Computed values

- La2HfN2Te2 [I4/mmm]: r2SCAN+rVV10 magnetic moment per atom 0.00 μB per atom
- LiFe4VO8 [C2/m]: r2SCAN+U magnetic moment per atom 0.14 μB per atom
- Cs3CuO3 [P-62m]: DFT-PBE magnetic moment per atom 0.00 μB per atom
- LiMoO2 [F-43m]: HSEsol magnetic moment per atom 0.00 μB per atom
- RbNa2Au2 [I4/mmm]: DFT (r2SCAN) magnetic moment per atom 0.00 μB per atom
- LuWO2 [Fm-3m]: DFT (r2SCAN) magnetic moment per atom 0.19 μB per atom
- gadolinium sesquichloride [C2/m]: DFT (r2SCAN) magnetic moment per atom 0.00 μB per atom
- TlTaXeCl6 [F-43m]: r2SCAN+rVV10 magnetic moment per atom 0.00 μB per atom
- Ba4Co3O9 [Cm]: r2SCAN+U magnetic moment per atom 0.00 μB per atom
- La(CN2)Cl [P21/m]: DFT (r2SCAN) magnetic moment per atom 0.00 μB per atom
- SnSiN2 [Ima2]: DFT (r2SCAN) magnetic moment per atom 0.00 μB per atom
- CaPt6B2 [Cmcm]: DFT-PBE magnetic moment per atom 0.00 μB per atom
- Rb4CO2(C2O4)2 [Amm2]: DFT (r2SCAN) magnetic moment per atom 0.00 μB per atom
- BaZrSe3 [R-3]: r2SCAN+rVV10 magnetic moment per atom 0.00 μB per atom
- Cs3RbAu4 [Pm-3m]: DFT-PBE magnetic moment per atom 0.00 μB per atom
- rubidium lead trifluoride [Pnma]: DFT (r2SCAN) magnetic moment per atom 0.00 μB per atom
- Y3MgH4 [P-3m1]: DFT-PBE magnetic moment per atom 0.00 μB per atom
- NaRe2O6 [Fm-3m]: DFT (r2SCAN) magnetic moment per atom 0.00 μB per atom
- Li4GeO3(O2) [Pmn21]: DFT (r2SCAN) magnetic moment per atom 0.00 μB per atom
- beryllium aluminium oxide [P63mc]: DFT (r2SCAN) magnetic moment per atom 0.00 μB per atom
- Tl3VSe4 [I-43m]: r2SCAN+rVV10 magnetic moment per atom 0.00 μB per atom
- CuPdPtS3 [Imm2]: DFT (r2SCAN) magnetic moment per atom 0.00 μB per atom
- yttrium titanium oxysulfide [I4/mmm]: r2SCAN+rVV10 magnetic moment per atom 0.00 μB per atom
- Cr3F7 [P-1]: r2SCAN+U magnetic moment per atom 0.00 μB per atom
- SbSI3Cl6 [R-3m]: r2SCAN+D4 magnetic moment per atom 0.00 μB per atom
- Li2BaSiSe4 [P3121]: HSEsol magnetic moment per atom 0.00 μB per atom
- K4Ti3O8 [R-3m]: DFT (r2SCAN) magnetic moment per atom 0.00 μB per atom
- RuReCl7 [C2]: r2SCAN+rVV10 magnetic moment per atom 0.00 μB per atom
- MnFeCu [P4/nmm]: DFT (r2SCAN) magnetic moment per atom 2.16 μB per atom
- Li3Mn2SnAs [Imma]: DFT (r2SCAN) magnetic moment per atom 0.00 μB per atom
- YCuSe2 [P21/c]: r2SCAN+D4 magnetic moment per atom 0.00 μB per atom
- GdAg2Si2 [I4/mmm]: DFT (r2SCAN) magnetic moment per atom 0.00 μB per atom